Calculated properties

* Sn₃PtO₅ in #6: r²SCAN+rVV10 cell volume per atom 12.9 Å³ per atom